Computed values

formula & space group & theory & remark & formation energy per atom [eV/atom] \\
\hline
Li3Sn & No. 225 & DFT (PBEsol) & - & -0.4 \\
Zr2CdAl & No. 123 & HSE06 hybrid DFT & - & -0.3 \\
MnFe3Si4 & No. 146 & PET-OMat-S (machine-learned potential) & - & -0.5 \\
ordered Pb3CdTe0.5S0.5Se3 & No. 107 & r2SCAN meta-GGA & - & -0.6 \\
Sn2C3 & No. 44 & rev-vdW-DF2 & - & 1.1 \\
La3FeAl2O9 & Cmmm & r2SCAN meta-GGA & - & -3.4 \\
VMnAl2 & No. 123 & RPA@PBEsol & doubtful: it includes the strain energy of another functional's geometry & -0.2 \\
Cs2LaInI6 & No. 123 & HSE06 hybrid DFT & doubtful: it includes the strain energy of another functional's geometry & -1.5 \\
Ga4Al3N2As5 & No. 160 & r2SCAN meta-GGA & - & -0.4 \\
ScSiSe3 & No. 36 & MS-B86bl & doubtful: it includes the strain energy of another functional's geometry & -0.9 \\
C12H24As2Te2 & No. 2 & MS-PBEl & doubtful: it includes the strain energy of another functional's geometry & 0.0 \\
Sr2Ca2Sb2S & No. 139 & MACE-MPA-0 (machine-learned potential) & - & -1.3 \\